Computed values

| Compound | Case | Functional | Length of the shortest adsorbate-to-surface Cl-Hf bond [Å] | Length of the shortest adsorbate-to-surface Ga-O bond [Å] | Largest change in Ga–Cl bond distance upon adsorption [Å] |
|---|---|---|---|---|---|
| GaCl₃ precursor or reactant on an unpassivated monoclinic HfO₂(1̄11) surface | adsorbed without dissociation, 0.76/nm² | r2SCAN+rVV10 | 2.76 | 1.82 | 0.144 |